Calculated properties

At the rev-vdW-DF2//r2SCAN+rVV10 level, the etch step (*O)2SiF2 + FNO(g) → (*O)SiF3 + *ONO (FNO breaking the Si-O back bond; once the site has reacted with 1 HF) on a-SiO2 surface at a coverage of 4.1 F nm⁻² (site: Si, initial bonds: F 1.56 Å, F 1.57 Å, O 1.60 Å, O 1.60 Å, bond broken: 1.60 Å, cell area: 1.45 nm²) (remark: not checked against measurements; one patch of a glass that a learned potential made; one site of one small amorphous model; the surface is metastable, as it has a lower form) shows a ΔE_ads prior to reaction (< 0 when bound) of -0.32 eV, a ΔE_rxn from isolated reactants to product of -0.22 eV and a ΔE_rxn (separated reactants → product, best site found) of -0.39 eV.
At the HSE06-D3(BJ)//r2SCAN+rVV10 with a CCSD(T) cluster correction level, the etch step (*Si)3SiBr + MeOH(g) → (*Si)3Si(OCH3) + HBr(g) (MeOH replacing Br) on Si(111) with a single bromine atom chemisorbed on each first-layer silicon atom (simulation box with 1.15 nm² in-plane area) (remark: not checked against measurements) shows a ΔE_ads prior to reaction (< 0 when bound) of -0.22 eV, a ΔE (separated reactants → separated products) of 0.13 eV, an energy change on forming the adsorbed products from the separated reactants of -0.09 eV and a desorption energy of the gas-phase product of 0.22 eV.